Simulation summary

With r2SCAN+U, we obtain for CuMgCoO4 in Imma (at 300 K) a phonon thermal conductivity (κ_ph) of 41 W/(m K), a k_L (no isotope scattering) of 41 W/(m K), a κ_L at 100 nm grain size of 17 W/(m K), a lattice thermal diffusivity α_L of 13 mm²/s, a constant-volume volumetric heat capacity ρc_v of 3.03 MJ/(m³ K) and a heat-capacity-weighted anharmonic linewidth-to-frequency ratio in percent of 0.56.